Computed values

formula; symmetry; system; theory; result
CoNiGe₂; P2₁/m; -; DFT (LDA); D(E) averaged from about 0.2 eV below to about 0.2 eV above E_F 0.537 states/eV per atom
Ca₂Mo₂NO₅; P4/mmm; -; DFT-PBEsol; "D(E) averaged from about 0.2 eV below to about 0.2 eV above E_F 0.229 states/eV per atom; isotropic shear modulus μ (Hill approximation) 86.97 GPa; Young's modulus E in the Hill approximation 229.0 GPa; c11 414.5 GPa; c12 116.3 GPa; c13 101.1 GPa"
K₃SbO₄; P-43n; biaxial ε_∥ = -3%, (001) plane; DFT-HSE06; "ρ 3.140 g/cm3; mean nearest-neighbour distance 2.159 Å; distance from potassium to the closest atom in its first coordination shell 2.614 Å; longest K bond length in the first coordination shell 2.714 Å; ε_⊥ (normal to the (001) plane) 1.714 %"
Sr3ZnBi2O9; P-3m1; -; HLE17; D(E) averaged from about 0.4 eV below to about 0.4 eV above E_F 0.406 states/eV per atom
CrNi3; I4/mmm; -; PET-OMat-S (machine-learned potential); heat of formation -0.01 eV atom⁻¹
MoCo₂Pt; I4/mmm; -; DFT-PBEsol; volume per atom 12.5 A^3/atom
BaBF₅; Pmn2₁; biaxial ε_∥ = +0.5%, (001) plane; DFT-r2SCAN; CBM effective mass 0.59 m₀
Ga₄Al₃N₃As₄; Imm2; -; SevenNet-0 (machine-learned potential); volume per atom 17.6 A^3/atom